Computed values

Pd2 Ti3 Zr1 in P4mm by r2SCAN meta-GGA => permittivity at 633 nm (ε1) -7.9, permittivity at 633 nm (ε2) 32
CrSbTe in P213 by r2SCAN meta-GGA => bulk modulus 65 GPa
F4 Fr1 Hg1 in C2/c by HSE06 hybrid DFT => calculated band gap 2.10 eV
KFeF₄ (potassium tetrafluoroferrate(III)) in Pnma by r2SCAN+U => mean Bader basin volume (K) 19.2 Å³, mean Bader basin volume (Fe) 7.2 Å³, mean Bader basin volume (F) 15.3 Å³
Ag1 I4 K1 Mn1 in I4̄ by r2SCAN+U+rVV10 shifted to the HSE06 gap => refractive index at 589 nm (across c) 2.08, refractive index at 589 nm (along c) 1.94
MgZn2Ga8 in C2/m by r2SCAN meta-GGA => interband ε2 (3 eV) 7.2, interband ε2 (5 eV) 1.5
Ir5 Sn7 in I4mm by r2SCAN meta-GGA => states at Fermi level with spin-orbit coupling 0.40 per eV per atom
CrTh2N3 in Immm by r2SCAN meta-GGA => electrons per atom (filled shells, Cr 3d) 4.5, band centre from the Fermi level (filled shells, Cr 3d) -2.49 eV, electrons per atom (filled shells, Th 6d) 1.8, band centre from the Fermi level (filled shells, Th 6d) -3.69 eV, electrons per atom (filled shells, Th 5f) 0.6, band centre from the Fermi level (filled shells, Th 5f) -2.85 eV